Mg7S5Se2 (I-4m2) by DFT (PBEsol) => elastic constant C33 62.76 GPa, elastic constant C44 24.01 GPa, Poisson's ratio (Hill average) 0.360, longitudinal speed of sound in a polycrystal 5.580 km/s, transverse speed of sound in a polycrystal 2.612 km/s, elastic Debye temperature 303.2 K
Al2PAs (P3m1) by DFT (PBEsol) => elastic constant C33 158.9 GPa, elastic constant C44 33.21 GPa, Poisson's ratio (Hill average) 0.280, Vickers hardness (empirical estimate) 6.175 GPa, longitudinal speed of sound in a polycrystal 6.605 km/s, transverse speed of sound in a polycrystal 3.653 km/s
CdZnS2 (P3m1), on the lattice of CdZnSe2 by DFT (PBEsol) => elastic constant C33 79.31 GPa, elastic constant C44 21.11 GPa
AlGaIn2Sb4 (P-4m2, No. 115) by r2SCAN meta-GGA => elastic constant C33 74.72 GPa, elastic constant C44 34.68 GPa, Poisson's ratio (Hill average) 0.262, Vickers hardness (empirical estimate) 4.142 GPa, longitudinal speed of sound in a polycrystal 4.019 km/s, transverse speed of sound in a polycrystal 2.283 km/s